According to DFT-PBEsol, N(i)^0 in trigonal NiS (#164) (supercell of 36 atoms) has a density of electronic states g(E) within roughly 0.4 eV on either side of the Fermi level of 0.748 states/eV per atom.
At the DFT-r2SCAN level, S substituting for P (3-fold site) in MoNiP (P-62m) (1 in 9) shows a density of electronic states g(E) within roughly 0.4 eV on either side of the Fermi level of 0.653 states/eV per atom.
At the DFT-PBEsol level, trigonal NbMo2 (#164) ((0001) biaxial strain ε = +2.4% (a {111} plane of the underlying cubic structure)) shows a density of electronic states g(E) within roughly 0.4 eV on either side of the Fermi level of 0.580 states/eV per atom.
According to revTPSS, tetragonal RuRhAl2 (#123) (remark: doubtful: the average over energy may be far from the value at the Fermi level itself, and can even change the other way) has a density of electronic states g(E) within roughly 0.4 eV on either side of the Fermi level of 0.476 states/eV per atom.
At the rev-vdW-DF2 level, Sb(Mo) in hexagonal TaMoTe4 (#187) (sublattice concentration 1/4) (remark: doubtful) shows a density of electronic states g(E) within roughly 0.4 eV on either side of the Fermi level of 0.636 states/eV per atom.
According to GFN1-xTB (tight binding), P(Si) (next to 2 C) in tetragonal Si3C (#115) (P doping level: 16.7%) has a density of electronic states g(E) within roughly 0.4 eV on either side of the Fermi level of 0.339 states/eV per atom.
According to DFT-PBEsol, tetragonal La2HgCuSb4 (#115) (remark: doubtful) has a density of electronic states g(E) within roughly 0.4 eV on either side of the Fermi level of 0.226 states/eV per atom.
At the optB86b-vdW level, C(i)^0 in cubic BaAl2 (#227) (supercell of 24 atoms) shows a density of electronic states g(E) within roughly 0.4 eV on either side of the Fermi level of 0.448 states/eV per atom.